SnSr4Te5 (space group I4/mmm, No. 139); r²SCAN+rVV10; energy separation between the two highest valence bands: 1.07 eV
MoTeSe (space group P-6m2); r²SCAN+rVV10; energy separation between the two highest valence bands: 0.53 eV
PbCaGeO5 (space group C2/c, No. 15); r2SCAN; energy separation between the two highest valence bands: 0.16 eV
Rb2Ag2ThSe4 (space group C2/m); r²SCAN+rVV10; energy separation between the two highest valence bands: 0.44 eV
C38H34N6O2 (space group P-1, No. 2); r²SCAN+rVV10; energy separation between the two highest valence bands: 1.07 eV
Dy2SmRb3Se6 (space group C2/m, No. 12); r²SCAN+rVV10; energy separation between the two highest valence bands: 0.00 eV
ScAs3O9 (space group Cc); r2SCAN; energy separation between the two highest valence bands: 0.00 eV
PtRb3H5 (space group P4/mbm, No. 127); r2SCAN; energy separation between the two highest valence bands: 0.47 eV
ordered K0.25Na0.75F (space group Cmmm, No. 65); r2SCAN; energy separation between the two highest valence bands: 0.01 eV
PbFCl-type BaIF; r²SCAN+rVV10; energy separation between the two highest valence bands: 0.00 eV
C14H13N2O6V (space group P-1, No. 2); r²SCAN+rVV10; energy separation between the two highest valence bands: 0.03 eV
Cs2Cd3Br8 (space group C2/m); r²SCAN+rVV10; energy separation between the two highest valence bands: 0.08 eV
KSrPO4 (space group Pnma); r2SCAN; energy separation between the two highest valence bands: 0.00 eV
C35H38O5 (space group P1, No. 1); r²SCAN+rVV10; energy separation between the two highest valence bands: 0.01 eV
GaNaPH (space group P3m1, No. 156); r2SCAN; energy separation between the two highest valence bands: 0.00 eV
C10H24Br2GeP2 (space group C2/c, No. 15); r²SCAN+rVV10; energy separation between the two highest valence bands: 0.00 eV
C6H4BF3N2Se (space group P-1, No. 2); r²SCAN+rVV10; energy separation between the two highest valence bands: 0.14 eV
YAgCs2F6 (space group Fm-3m, No. 225); r2SCAN; energy separation between the two highest valence bands: 0.00 eV
ordered KSbTe0.5S1.5 (space group P1, No. 1); r²SCAN+rVV10; energy separation between the two highest valence bands: 0.38 eV
Na2HAt (space group P4/nmm, No. 129); r2SCAN; energy separation between the two highest valence bands: 0.01 eV
Rh2SrP2 (space group P3221, No. 154); r2SCAN; energy separation between the two highest valence bands: 0.00 eV
Zn2Cu10Sb4S13 (space group I-42m, No. 121); r2SCAN; energy separation between the two highest valence bands: 0.00 eV
Bi2TeS2 (space group R3m, No. 160); r²SCAN+rVV10; energy separation between the two highest valence bands: 0.37 eV
C10H8O6Pb (space group C2/c, No. 15); r²SCAN+rVV10; energy separation between the two highest valence bands: 0.00 eV
Sr4SbPO (space group I4mm); r²SCAN+rVV10; energy separation between the two highest valence bands: 0.00 eV
BiRa2CsO5 (space group Immm, No. 71); r2SCAN; energy separation between the two highest valence bands: 0.08 eV
Zr24Y2O51 (space group Pmm2, No. 25); r2SCAN; energy separation between the two highest valence bands: 0.01 eV
ReNa5N4 (space group Pmmn, No. 59); r2SCAN; energy separation between the two highest valence bands: 0.02 eV
Cs2K2TeO5 (space group P42/mnm); r2SCAN; energy separation between the two highest valence bands: 0.00 eV
Ni2RaS4 (space group P21/m, No. 11); r2SCAN; energy separation between the two highest valence bands: 0.12 eV
TaPdAcO6 (space group P-31c, No. 163); r2SCAN; energy separation between the two highest valence bands: 0.00 eV
PaPdLiTe3 (space group P21/m, No. 11); r²SCAN+rVV10; energy separation between the two highest valence bands: 0.07 eV